Computed values

OV (Pmmn) / r2SCANh / largest atomic moment 2.14 μB / magnetisation 0.00 T / lead of parallel spins over the best other order -370 meV per magnetic atom
Br₄CaLi₂ (Cmmm) / HSE06 / calculated least direct gap 5.79 eV
NiAs-type SbTi (P6₃/mmc) / r2SCAN+rVV10 / formation energy -0.57 eV/atom [expt.: formation enthalpy = -140.6 kJ/mol (combustion calorimetry)]
Rb2MgSnTe4 (I-42m) / Boltzmann equation in r2SCAN+rVV10 / share of the lattice thermal conductivity that is tunnelling between modes at 300 K by the Boltzmann equation in r2SCAN 5.47 % / ratio of the lattice thermal conductivity in r2SCAN with dispersion forces at 300 K in the best direction to that in the worst 1.94 / lattice thermal conductivity in r2SCAN with dispersion forces at 300 K in the worst direction 0.92 W/(m K) / mean width of the phonons, as a share of their frequency, in r2SCAN with dispersion forces at 300 K 1.8 % / mean lattice thermal conductivity at 300 K by the Boltzmann equation in r2SCAN 1.20 W/(m K)
GdPdSi₃ (P2/m), (112̄) face / r2SCAN+rVV10 / surface energy 1.38 J/m2
Pd8Ge2Si (C2/m) / r²SCAN / shear modulus 29 GPa / Young's modulus 82 GPa
Ge₆LuMn₆ (P6/mmm), (101̄1) face / r²SCAN / surface energy 1.42 J/m2
CrO₆Y₂ (I4̄2m) / r2SCAN+U / electronic permittivity 4.06 / lowest optical vibration at Γ 74 cm⁻¹ / highest vibration at Γ, with the longitudinal shift 1050 cm⁻¹ / largest principal refractive index 2.02 / mean frequency of the polar vibrations 137 cm⁻¹
Pr2Ir3Al9 (Cmcm), (010) surface / r²SCAN / surface energy 1.66 J/m2
GaPSZn (R3m), (011̄8) face / r2SCAN+rVV10 / surface energy 0.87 J/m2
Ag₂O₃Si (P2₁2₁2₁), (001) face / r²SCAN / surface energy 0.73 J/m2
SeTaTi (P4/nmm) / vdW-DF-cx / formation energy -0.78 eV/atom
FKNb₂O₆Sr (Imma) / r²SCAN / shear modulus 88 GPa / Young's modulus 219 GPa
SiTc₂ (I4/mmm) / r²SCAN / spread of the superconducting gap over the Fermi surface in r2SCAN, with any correction for spin-orbit coupling 60 % / London penetration depth without defects in r2SCAN, with any correction for spin-orbit coupling 38 nm / coherence length without defects in r2SCAN, with any correction for spin-orbit coupling 633 nm / product of λ and the phonons' mean square energy in r2SCAN, with any correction for spin-orbit coupling 353 meV² / logarithmic mean energy of the phonons that couple in r2SCAN, with any correction for spin-orbit coupling 25.5 meV
AlC₄Sc₃ (Cm) / r²SCAN / formation energy -0.39 eV/atom
La₂O₂Sn (I4/mmm) / r²SCAN / volume 23.9 Å³/atom
Hg3ZrTe2Cl6 (P21/c) / r2SCAN+rVV10 / density 5.53 g/cm³ / energy above competing phases -44 meV/atom / cohesive energy 3.02 eV/atom
O₇Sr₂Ta₂ (Cmcm) / MPB, on r2SCAN with the gap of HSE06 / shortest wavelength at which a waveguide's dispersion is anomalous 623 nm
Co8N (Fm-3m), (110) surface / r²SCAN / surface energy 2.27 J/m2
Al₃Pd₃Y₂Zr (Amm2) / isotropic Eliashberg theory in r2SCAN / superconducting temperature by isotropic Eliashberg theory in r2SCAN, with any correction for spin-orbit coupling 1.8 K
AlHf₃N (Cmcm), no spin / r²SCAN / density 11.52 g/cm³ / cohesive energy 6.55 eV/atom / states at Fermi level 0.461 per eV per atom [expt.: AlHf3N (phase not stated): density = 11.2 g/cm³ (ceramic)]
tellurantimony (Sb₂Te₃) / r2SCAN+D4 with the gap of HSE06, with independent particles / film's extinction coefficient k at 193 nm 1.17 / film's refractive index n at 193 nm 1.23
DyRuB2 (Pnma), (011) surface / r²SCAN / surface energy 2.13 J/m2
MnZn₅Zr₆ (Immm) / r²SCAN / formation energy -0.25 eV/atom